Computed values

Compound	Space group	System	Method	Result
CSi11	P3m1	-	GFN1-xTB (tight binding)	electronic DOS in a window of about ±0.4 eV centered on the Fermi energy 0.091 states/eV per atom
Ga2AlAs3	P3m1	-	MACE-MPA-0+D3(BJ) (machine-learned potential)	Voigt–Reuss–Hill shear modulus 36.40 GPa; aggregate Young's modulus Y (VRH) 94.70 GPa; elastic stiffness c11 138.1 GPa; elastic stiffness c12 56.36 GPa; elastic stiffness c13 45.24 GPa; elastic stiffness c33 143.4 GPa
Hf2TiSnS8	-	sheet, +3.2% biaxial strain in its plane	HSE	calculated lowest direct bandgap 1.783 eV
NbIrCoNi	Pmmm	-	GGA-PBE	magnetic moment per atom 0.17 μB per atom